N on O's site in HfZrO4 (Pc) (polar orthorhombic phase, Hf and Zr in alternate (001) planes, charge +2, at a 3-fold site of O, C1 symmetry, local vibrational mode: the only one, mainly a stretch of O-N) was studied in HSE06 at r2SCAN's lattice (remark: its lab check passed, but had no case like this), where its harmonic wavenumber equals 1051 cm-1.
N_O-Si_Y in C-type yttrium oxide (charge 0, C1 symmetry, local vibrational mode: the 4th highest of 4, mainly a stretch of O-Si) was studied in r2SCAN (remark: its lab check passed, but had no case like this), where its harmonic wavenumber equals 680 cm-1, its harmonic wavenumber (¹⁵N in place of ¹⁴N at the defect's N) equals 679 cm-1, its harmonic wavenumber (³⁰Si in place of ²⁸Si at the defect's Si) equals 673 cm-1 and its harmonic wavenumber (¹⁸O in place of ¹⁶O at an O 1.73 Å from the defect's Si) equals 667 cm-1.
Within PBEsol, the band of the bend of SiH bonded to two Si and Sn (the higher in wavenumber of 2 such; one mode per cell) at the reacting site after the step H* + H* → H2(g) (at neighbouring atoms of two dimers in one row (Si-H and Sn-H)) on H-covered Si(001)-2×1 (2.4 nm² cell) (remark: the product may have lower forms) is found to have a harmonic wavenumber of 591 cm-1.
The band of the O-H stretch of hydrogen-bonded OH bonded to Si (the 2nd highest in wavenumber of 3 such; one mode per cell) at the reacting site after the step O-H* + SiMe3(NEt2) → O-SiMe2(NEt2)* + CH4 on amorphous SiO2 surface with 4.1 OH groups per nm² (cell covering 1.5 square nanometres) was studied in r2SCAN+rVV10 (remark: such values missed their lab check in r2SCAN+rVV10; one small patch, and a learned potential made the glass; the product may have lower forms), where its harmonic wavenumber equals 3371 cm-1 and its harmonic wavenumber with D in place of H equals 2458 cm-1.
O_S-H_i in 2H-molybdenum disulfide (P63/mmc, #194) (2H polytype, at the measured lattice, charge 0, Cs symmetry, local vibrational mode: the highest of 4, mainly a stretch of O-H) was studied in HSE06, where its harmonic wavenumber equals 3702 cm-1.
Within r2SCAN, Mg_Ti-H_i in anatase titanium dioxide (charge -1, C1 but nearly Cs symmetry, local vibrational mode: the 2nd highest of 2, a bend or wag of H across its bond to O) is found to have a harmonic wavenumber of 967 cm-1 and a harmonic wavenumber (¹⁸O in place of ¹⁶O at an O 0.97 Å from the defect's H) of 965 cm-1.
Within r2SCAN+rVV10, the band of the symmetric N-H stretch of NH2 bonded to Si (the lower in wavenumber of 2 such; one mode per cell) at the reacting site after the step N-H* + SiMe3(NMe2) → N-SiMe3* + HNMe2 on amorphous Si3N4 at surface coverages of 4.3 nm⁻² for NH2 and 4.3 nm⁻² for NH (cell covering 1.2 square nanometres) (remark: such values missed their lab check in r2SCAN+rVV10; one small patch, and a learned potential made the glass; the product may have lower forms) is found to have a harmonic wavenumber of 3463 cm-1, an anharmonic wavenumber (Morse estimate) of 3304 cm-1 and a harmonic wavenumber with D in place of H of 2505 cm-1.
Within r2SCAN+rVV10, the band of the antisymmetric C-H stretch of CH3 bonded to Al and Ru (one mode per cell) at the reacting site after the step AlMe3 → AlMe2* + Me* on Ru(0001) with hcp-site O at one-quarter-monolayer coverage in a (2×2) arrangement (cell covering 1.0 square nanometres) (remark: such values missed their lab check in r2SCAN+rVV10; the product may have lower forms) is found to have a harmonic wavenumber of 3065 cm-1, an anharmonic wavenumber (Morse estimate) of 2935 cm-1 and a harmonic wavenumber with D in place of H of 2269 cm-1.
Within PBEsol, the band of the bend of OH bonded to two Al (mixed with the rock of CH3 bonded to Si; the 3rd highest in wavenumber of 3 such; 3 modes per cell) at the reacting site before the step O-SiMe3* + AlMe3 → O-AlMe2* + SiMe4 (earlier: SiMe3(NMe2) binds at O-H and loses NMe2 as HNMe2) on hydroxylated α-Al2O3(0001) surface with 15.3 bridging OH groups per nm² (cell covering 1.4 square nanometres) (remark: such values missed their lab check in r2SCAN+rVV10) is found to have a harmonic wavenumber (intensity-weighted mean) of 803 cm-1.
Within RPBE at r2SCAN's lattice, C_O-Zr_Hf in hafnium oxide (Pca21, #29) (charge +1, at a 4-fold site of O, C1 symmetry, local vibrational mode: the only one, mainly a stretch of O-C) (remark: its lab check passed, but had no case like this) is found to have a harmonic wavenumber of 916 cm-1.
Within RPBE, N_Se-N_Se in 2H-tungsten diselenide (2H polytype, at the measured lattice, charge 0, Cs symmetry, local vibrational mode: the 2nd highest of 8, shared by the defect's N and N) is found to have a harmonic wavenumber of 580 cm-1.
A gain peak (mostly the rock of CH3 bonded to N) in the infrared difference spectrum (after less before, reacting groups only, field normal to the surface, 20 cm-1 line width) of the step SiMe3(NMe2) → SiMe3* + NMe2* on bare Ge(100), with buckled dimers (p(2×2)) (1.3 nm² cell) was studied in r2SCAN+rVV10 (remark: the product may have lower forms), where its harmonic wavenumber equals 1145 cm-1.
Within r2SCAN+rVV10, a gain peak (mostly the C-C stretch of CH bonded to two C and Ru) in the infrared difference spectrum (after less before, reacting groups only, field normal to the surface, 20 cm-1 line width) of the step RuCp2 → C10H9Ru* + H* (RuCp2 dissociates at a C-H bond of a ring) on Ir(111)-(2×2)-O (fcc hollow, 1/4 ML) (cell covering 1.0 square nanometres) (remark: such values missed their lab check in r2SCAN+rVV10; the product may have lower forms) is found to have a harmonic wavenumber of 1371 cm-1.
Within rev-vdW-DF2, the band of the symmetric C-H stretch of CH2 bonded to C and Zn (one mode per cell) at the reacting site before the step O-H* + O-ZnEt* → (O)2Zn* + C2H6 (earlier: ZnEt2 binds at O-H and loses Et as C2H6) on amorphous InGaZnO4 with 6.9 OH per nm² (1.2 nm² cell) (remark: such values missed their lab check in r2SCAN+rVV10; one small patch, and a learned potential made the glass) is found to have a harmonic wavenumber of 2943 cm-1.
V_Zn-H_i in cubic zinc sulfide (charge -1, C3v symmetry, local vibrational mode: the highest of 3, mainly a stretch of S-H) was studied in RPBE at r2SCAN's lattice, where its harmonic wavenumber (64-site cell, one k-point) equals 2441 cm-1.
The band of the N-H stretch of NH bonded to C and two W (one mode per cell) at the reacting site after the step aniline → NHPh* + H* (aniline dissociates at a bond to H) on clean W(110) surface (cell covering 1.1 square nanometres) was studied in rev-vdW-DF2 (remark: such values missed their lab check in r2SCAN+rVV10; the product may have lower forms), where its harmonic wavenumber equals 3315 cm-1.
P_Si-N_i in 4H-silicon carbide (4H polytype, charge +1, C1 symmetry, local vibrational mode: the 2nd highest of 4, mainly a stretch of C-P) was studied in r2SCAN, where its harmonic wavenumber equals 1028 cm-1 and its harmonic wavenumber (¹³C in place of ¹²C at a C 1.36 Å from the defect's N) equals 997 cm-1.
Within r2SCAN, B_In-H_i in ZB indium phosphide (charge +1, C3v symmetry, local vibrational mode: the 10th highest of 10, 2-fold degenerate, in a phonon gap) (remark: its lab check passed, but had no case like this) is found to have a harmonic wavenumber of 208 cm-1 and a harmonic wavenumber (¹⁰B in place of ¹¹B at the defect's B) of 209 cm-1.
Na on Ca's site next to interstitial H in CaF2 (Fm-3m) (charge 0, C2v symmetry, local vibrational mode: the 3rd highest of 4, a bend or wag of H across its bonds to F and F) was studied in RPBE at r2SCAN's lattice, where its harmonic wavenumber equals 1077 cm-1.
Within r2SCAN+rVV10, the band of the symmetric Ru-C stretch of CH2 bonded to C and Ru (one mode per cell) at the reacting site after the step Ru(dmbd)(CO)3 → Ru(dmbd)(CO)2* + CO* (dmbd = 2,3-dimethylbutadiene) on clean Mo(110) surface (cell covering 1.1 square nanometres) (remark: such values missed their lab check in r2SCAN+rVV10; the product may have lower forms) is found to have a harmonic wavenumber of 386 cm-1.
Si_Ga-V_Ga in wurtzite gallium nitride (charge 0, C1 symmetry, local vibrational mode: the highest of 7, mainly a stretch of N-Si) was studied in HSE06 at r2SCAN's lattice (remark: the ground state's spin is unsure), where its harmonic wavenumber equals 930 cm-1.
Within r2SCAN+rVV10, the band of the twist of CH2 bonded to C and Ru (mixed with the rock of CH2 bonded to C and Ru; the higher in wavenumber of 2 such; one mode per cell) at the reacting site after the step Ru(dmbd)(CO)3 → Ru(dmbd)(CO)2* + CO* (dmbd = 2,3-dimethylbutadiene) on clean Al(111) surface (cell covering 1.1 square nanometres) (remark: such values missed their lab check in r2SCAN+rVV10; the product may have lower forms) is found to have a harmonic wavenumber of 841 cm-1 and a harmonic wavenumber with D in place of H of 612 cm-1.
C_As-V_As in cubic gallium arsenide (charge +2, Cs symmetry, local vibrational mode: the highest of 3, mainly a stretch of Ga-C) was studied in RPBE at r2SCAN's lattice, where its harmonic wavenumber (64-site cell, one k-point) equals 632 cm-1.
F_O-H_i in α-quartz germanium dioxide (charge 0, C1 symmetry, local vibrational mode: the 2nd highest of 3, mainly a stretch of Ge-F, in a phonon gap) was studied in PBEsol at r2SCAN's lattice (remark: its lab check passed, but had no case like this), where its harmonic wavenumber equals 650 cm-1.